Simulation summary

At the DD-RSH-CAM level, Sn<sub>2</sub>TaNbO<sub>7</sub> [Cm] (+3% strain applied along the [001] axis) shows a calculated min. direct gap of 3.335 eV.
At the HSE06 hybrid DFT level, Ag<sub>3</sub>SbS<sub>2</sub>Te<sub>2</sub> [C2] shows a calculated min. direct gap of 0.709 eV.
According to DD-r²SCANH, In<sub>3</sub>AlO<sub>6</sub> [P-6m2] (+1.6% strain applied along the [11-20] axis) has a calculated min. direct gap of 4.034 eV.
According to rVV10, Ag<sub>2</sub>N<sub>2</sub>C<sub>2</sub>SO [Pm] has a calculated min. direct gap of 2.188 eV.
Measurements on ZnO (wurtzite, P63mc) find a band gap of 3.35 eV (300 K, direct). According to HISS, B1 zinc oxide has a calculated min. direct gap of 5.107 eV.
At the LC-ωPBE level, GeSi<sub>13</sub> [R3m] shows a calculated min. direct gap of 6.571 eV.
According to HSE06 hybrid DFT, Ba<sub>4</sub>PbTeSe<sub>4</sub> [I4/m] (constrained to the Sr<sub>4</sub>PbTeSe<sub>4</sub> lattice) has a calculated min. direct gap of 2.403 eV.
At the MS2 level, Pb<sub>3</sub>HgSe<sub>2</sub>Te<sub>2</sub> [P3m1] shows a calculated min. direct gap of 0.644 eV.
According to HSE06 hybrid DFT, LaLuNb2O8 [Cm] (-2% biaxial strain in the (001) plane) has a calculated min. direct gap of 4.649 eV.
At the DD-RSH-CAM level, YGe<sub>2</sub>TaO<sub>8</sub> [I-4m2] shows a calculated min. direct gap of 7.044 eV.
At the DFT (PBEsol) level, Ta<sub>2</sub>Nb<sub>2</sub>AsN<sub>3</sub> [Pmm2] ((001) in-plane biaxial strain of +0.8%) (remark: doubtful: the gap is so narrow that the bands may be crossed or inverted) shows a calculated min. direct gap of 0.341 eV.
At the DD-r²SCANH level, Mg<sub>2</sub>Ga<sub>2</sub>S<sub>3</sub>Te<sub>2</sub> [P-3m1] shows a calculated min. direct gap of 3.154 eV.
According to HSE06 hybrid DFT, BaAl<sub>2</sub>ZrO<sub>6</sub> [P-3m1] (constrained to the PbAl<sub>2</sub>ZrO<sub>6</sub> lattice) has a calculated min. direct gap of 3.853 eV.
According to HSE06 hybrid DFT, In<sub>2</sub>P<sub>2</sub>S<sub>2</sub>Te<sub>5</sub>Se [P1] (+1% [010] uniaxial strain, lateral dimensions fixed) has a calculated min. direct gap of 1.455 eV.
According to HSE06 hybrid DFT, BaCa3Se4 [P4/mmm] has a calculated min. direct gap of 2.878 eV.
At the SCAN level, Sc<sub>3</sub>GaO<sub>6</sub> [Cmc2<sub>1</sub>] (under an applied pressure of 12 GPa) shows a calculated min. direct gap of 4.692 eV.
According to HSE06 hybrid DFT, SnGeSi<sub>6</sub> [Pm] (+1.5% shear, axes [100] and [001]) has a calculated min. direct gap of 0.660 eV.
At the WC level, KRb3Pt2H4 [P-4m2] shows a calculated min. direct gap of 1.806 eV.
According to WC, MgHgS<sub>2</sub> [R3m] has a calculated min. direct gap of 0.733 eV.
At the r²SCAN+rVV10 level, Sr<sub>4</sub>GeSeI<sub>2</sub> [P2/m] (constrained to the Sr<sub>4</sub>GeTeI<sub>2</sub> lattice) shows a calculated min. direct gap of 0.510 eV.
At the GW (G0W0 from r²SCAN) level, CsLiI<sub>2</sub> [P4/nmm] (-3% strain applied along the [001] axis) shows a calculated min. direct gap of 6.247 eV.
According to TASK, silicon sesquioxide [P2<sub>1</sub>/c] has a calculated min. direct gap of 1.272 eV.
At the TASK level, CdHg4SSe4 [I-4m2] shows a calculated min. direct gap of 0.207 eV.
At the HSE06 hybrid DFT level, GeSi<sub>5</sub>C<sub>2</sub> [Pmm2] (+2.4% strain applied along the [100] axis) (remark: doubtful) shows a calculated min. direct gap of 0.284 eV.